Calculated properties

2H-niobium ditelluride / rVV10 / formation energy per atom -0.35 eV atom⁻¹
MgTi3Ir4 in R-3m / SevenNet-0 (machine-learned potential) / formation energy per atom -0.81 eV atom⁻¹
CFN in #129 / DFT (LDA) / formation energy per atom -0.10 eV atom⁻¹
LiBa2Fe2N3 in #15 / DFT-PBEsol / formation energy per atom -0.63 eV atom⁻¹
Ni3Cu7 in #8 / DFT-PBEsol / formation energy per atom 0.02 eV atom⁻¹
Ga3BN2As2 in #6 / DFT-PBEsol / formation energy per atom -0.24 eV atom⁻¹
Sr2ZrTiO6 in #123 / revTPSS / formation energy per atom -3.23 eV atom⁻¹
strontium arsenide (Sr3As2) in #164 / DFT-r2SCAN (remark: doubtful: it relaxed to a cell whose proportions differ from the given one's by over 8%) / formation energy per atom -1.33 eV atom⁻¹ [lab value: Sr3As2 (phase not stated): formation enthalpy = -147.3 kcal/mol (298 K)]
ErZr2Ga4 in #139 / DFT-PBEsol (remark: doubtful) / formation energy per atom -0.57 eV atom⁻¹
V3S3Se2Te in #156 / optPBE-vdW (remark: doubtful: it includes the strain energy of another functional's geometry) / formation energy per atom -0.77 eV atom⁻¹
PtPdSi in #216 / DFT-PBEsol / formation energy per atom -0.73 eV atom⁻¹
Li2GeTe3 in #44 / PET-OMAD-S+D3(BJ) (machine-learned potential) / formation energy per atom -0.42 eV atom⁻¹
Ca4As2HBr in R3m, R3m order with 30% unlike pairs / BEEF-vdW (remark: doubtful: it includes the strain energy of another functional's geometry) / formation energy per atom -1.12 eV atom⁻¹
ZrV2Te4 in #8 / MACE-MPA-0 (machine-learned potential) / formation energy per atom -0.53 eV atom⁻¹
Li3AuTe2 in #214 / SevenNet-0 (machine-learned potential) / formation energy per atom -0.78 eV atom⁻¹
InGaPSb in #156 / SCAN / formation energy per atom -0.23 eV atom⁻¹
HfVS2Se2 in #164 / r2SCAN+rVV10 / formation energy per atom -1.34 eV atom⁻¹
Hf4SnS5Se5 in #156 / rVV10 / formation energy per atom -1.26 eV atom⁻¹
Li3Sc3Pd2PtSi3 in #44 / DFT (LDA) (remark: doubtful: it includes the strain energy of another functional's geometry) / formation energy per atom -0.87 eV atom⁻¹
Pb3HgSTe3 in R3m / DFT-PBEsol / formation energy per atom -0.31 eV atom⁻¹
BiInTe3 in R3m / rVV10 / formation energy per atom -0.22 eV atom⁻¹
In5AlN4Sb2 in #156 / DFT-HSE06 / formation energy per atom -0.04 eV atom⁻¹
AgTlO2 in R-3m / BLYP / formation energy per atom -0.52 eV atom⁻¹
TaCr4Al3 in #123 / DFT-r2SCAN / formation energy per atom -0.10 eV atom⁻¹